Simulation summary

| Crystal | Case | Method | Remark | Result |
|---|---|---|---|---|
| amorphous ternary oxide containing gallium and zinc in a mole ratio of 2 to 1 | O atom (bonded to 2 Ga and 1 Zn; 3.57 Å from the defect) at an O vacancy (charge +2; the missing O was bonded to 3 Ga; nearest metals Ga at 1.9 Å, Ga at 1.9 Å, Ga at 2.1 Å, Ga at 3.2 Å and Zn at 3.5 Å) | HSE06 on r2SCAN geometries | such values missed their lab check; a learned potential made the glass; includes a lasting rearrangement of the glass | ¹⁷O quadrupolar coupling constant C_Q 5.26 MHz |
| amorphous Ga-Zn oxide (Ga:Zn = 5:1) | O atom (bonded to 3 Ga; 2.47 Å from the defect) at an O vacancy (charge +2; the missing O was bonded to 3 Ga; nearest metals Ga at 2.3 Å, Ga at 2.3 Å, Ga at 2.9 Å, Ga at 3.0 Å and Zn at 3.3 Å) | r2SCAN meta-GGA | such values missed their lab check; a learned potential made the glass; includes a lasting rearrangement of the glass | ¹⁷O quadrupolar coupling constant C_Q 5.80 MHz; quadrupolar asymmetry 0.31 |
| amorphous Ga-Zn oxide (Ga:Zn = 1:1) | O atom (bonded to 1 Ga and 2 Zn; 3.86 Å from the defect) at an O vacancy holding two H (charge +2; as one H on metal and a hydroxyl; the missing O was bonded to 2 Ga and 1 Zn; nearest metals Zn at 1.7 Å, Ga at 1.8 Å, Ga at 3.0 Å, Ga at 3.1 Å and Ga at 3.6 Å) | r2SCAN meta-GGA | such values missed their lab check; a learned potential made the glass; includes a lasting rearrangement of the glass | ¹⁷O quadrupolar coupling constant C_Q 5.27 MHz; quadrupolar asymmetry 0.60 |
| amorphous ternary oxide containing indium and zinc in a mole ratio of 1 to 3 | O atom (neighbours Zn at 1.81 Å (which has 3 O), Zn at 1.88 Å (4 O), Zn at 2.06 Å (4 O), Zn at 2.07 Å (4 O); 2.76 Å from the defect) at an O vacancy (charge +2; the missing O was bonded to 1 In and 3 Zn; nearest metals Zn at 2.4 Å, In at 2.4 Å, Zn at 2.5 Å, Zn at 2.7 Å and Zn at 2.9 Å) | r2SCAN meta-GGA | such values missed their lab check; a learned potential made the glass | ¹⁷O quadrupolar coupling constant C_Q 3.87 MHz; quadrupolar asymmetry 0.52 |
| amorphous InGaZnO4 | O atom (bonded to 1 In, 1 Ga and 1 Zn; 2.48 Å from the defect) at interstitial H (charge -1; as H on metal; nearest metals In at 1.8 Å, In at 2.2 Å, Zn at 2.4 Å, Ga at 3.1 Å and Ga at 3.3 Å) | r2SCAN meta-GGA | such values missed their lab check; a learned potential made the glass; usually not the lowest form at this charge; includes a lasting rearrangement of the glass | ¹⁷O quadrupolar coupling constant C_Q 4.90 MHz; quadrupolar asymmetry 0.46 |
| amorphous multicomponent oxide with In, Ga and Zn cations in a mole ratio of 2:1:3 | O atom (bonded to 2 In and 2 Zn; 2.54 Å from the defect) at an O vacancy (charge 0; the missing O was bonded to 3 In and 1 Zn; nearest metals In at 1.9 Å, Zn at 2.3 Å, In at 2.4 Å, In at 2.5 Å and Zn at 2.8 Å) | r2SCAN meta-GGA | such values missed their lab check; a learned potential made the glass; it may ionize in a larger cell | ¹⁷O quadrupolar coupling constant C_Q 2.04 MHz; quadrupolar asymmetry 0.57 |
| amorphous multicomponent oxide with In, Ga and Zn cations in a mole ratio of 2:3:1 | O atom (bonded to 2 In and 1 Ga at 1.83 to 2.15 Å), sample 6, generated by quenching, no defect introduced | LAK on r2SCAN geometries | such values missed their lab check; a learned potential made the glass | ¹⁷O quadrupolar coupling constant C_Q 5.26 MHz |
| amorphous multicomponent oxide with In, Ga and Zn cations in a mole ratio of 3:1:1 | O atom (bonded to 3 In and 1 Ga at 1.82 to 2.39 Å), sample 8, generated by quenching, no defect introduced | r2SCAN with semicore states | such values missed their lab check; a learned potential made the glass | ¹⁷O quadrupolar coupling constant C_Q -2.38 MHz |
| amorphous ternary oxide containing indium and gallium in a mole ratio of 1 to 5 | O atom (bonded to 1 In and 2 Ga; 2.95 Å from the defect) at interstitial H (charge -1; as H on metal; nearest metals In at 1.7 Å, Ga at 2.3 Å, Ga at 2.7 Å, Ga at 2.9 Å and Ga at 3.0 Å) | HSE06 on r2SCAN geometries | such values missed their lab check; a learned potential made the glass; usually not the lowest form at this charge; includes a lasting rearrangement of the glass; the sign means little, as η is near 1 | ¹⁷O quadrupolar coupling constant C_Q 6.14 MHz |
| amorphous multicomponent oxide with In, Ga and Zn cations in a mole ratio of 2:1:2 | O atom (bonded to 2 In, 1 Ga and 1 Zn; 3.95 Å from the defect) at an O vacancy (charge +2; the missing O was bonded to 1 In, 1 Ga and 1 Zn; nearest metals Zn at 2.7 Å, Zn at 2.7 Å, Ga at 2.8 Å, In at 3.1 Å and Ga at 3.6 Å) | LAK on r2SCAN geometries | such values missed their lab check; a learned potential made the glass; includes a lasting rearrangement of the glass | ¹⁷O quadrupolar coupling constant C_Q -2.03 MHz |
| amorphous ternary oxide containing gallium and zinc in a mole ratio of 1 to 2 | O atom (bonded to 4 Zn; 3.68 Å from the defect) at an O vacancy holding one H (charge -1; as H on metal; the missing O was bonded to 1 Ga and 3 Zn; nearest metals Zn at 1.8 Å, Zn at 1.9 Å, Ga at 2.3 Å, Zn at 2.4 Å and Zn at 3.3 Å) | HSE06 on r2SCAN geometries | such values missed their lab check; a learned potential made the glass; metals trap two of the electrons, and in HSE06 such forms are almost never as stable as charge +1; includes a lasting rearrangement of the glass | ¹⁷O quadrupolar coupling constant C_Q 2.68 MHz |
| amorphous In-Zn oxide (In:Zn = 5:1) | O atom (bonded to 3 In; 3.75 Å from the defect) at interstitial H (charge -1; as a hydroxyl; nearest metals Zn at 2.2 Å, In at 2.4 Å, In at 2.5 Å, In at 2.7 Å and In at 3.1 Å) | HSE06 on r2SCAN geometries | such values missed their lab check; a learned potential made the glass; the structure isn't a minimum in HSE06; it may ionize in a larger cell; metals trap two of the electrons, and in HSE06 such forms are almost never as stable as charge +1; includes a lasting rearrangement of the glass | ¹⁷O quadrupolar coupling constant C_Q 5.98 MHz |
| amorphous multicomponent oxide with In, Ga and Zn cations in a mole ratio of 1:4:1 | O atom (bonded to 2 Ga and 1 Zn at 1.81 to 2.07 Å), sample 3, generated by quenching, no defect introduced | LAK on r2SCAN geometries | such values missed their lab check; a learned potential made the glass | ¹⁷O quadrupolar coupling constant C_Q 5.61 MHz |
| amorphous multicomponent oxide with In, Ga and Zn cations in a mole ratio of 1:3:6 | O atom (bonded to 1 In, 1 Ga and 2 Zn; to 1 Ga and 2 Zn without the defect; 3.84 Å from the defect) at an O vacancy (charge +2; the missing O was bonded to 1 Ga and 3 Zn; nearest metals Zn at 1.7 Å, Ga at 2.3 Å, Ga at 2.6 Å, Zn at 2.8 Å and Zn at 2.8 Å) | r2SCAN meta-GGA | such values missed their lab check; a learned potential made the glass; includes a lasting rearrangement of the glass | ¹⁷O quadrupolar coupling constant C_Q 2.04 MHz; quadrupolar asymmetry 0.35 |
| amorphous ternary oxide containing indium and zinc in a mole ratio of 2 to 1 | O atom (bonded to 3 In; 3.34 Å from the defect) at an O vacancy with one H 3.1 Å away (charge -1; as H on metal; the missing O was bonded to 3 In; the metals nearest to the vacant site are In at 1.5 Å, In at 2.1 Å, In at 2.4 Å, Zn at 2.4 Å and In at 3.6 Å) | HSE06 on r2SCAN geometries | such values missed their lab check; a learned potential made the glass; it may ionize in a larger cell; metals trap two of the electrons, and in HSE06 such forms are almost never as stable as charge +1; includes a lasting rearrangement of the glass | ¹⁷O quadrupolar coupling constant C_Q 4.12 MHz |
| amorphous ternary oxide containing indium and gallium in a mole ratio of 2 to 1 | O atom (bonded to 4 In; to 3 In without the defect; 3.23 Å from the defect) at an O vacancy with one H 4.1 Å away (charge -1; as H on metal; the missing O was bonded to 1 In and 2 Ga; the metals nearest to the vacant site are In at 1.6 Å, In at 1.6 Å, In at 2.9 Å, In at 3.2 Å and Ga at 3.5 Å) | r2SCAN meta-GGA | such values missed their lab check; a learned potential made the glass; metals trap two of the electrons, and in HSE06 such forms are almost never as stable as charge +1 | ¹⁷O quadrupolar coupling constant C_Q 3.27 MHz; quadrupolar asymmetry 0.41 |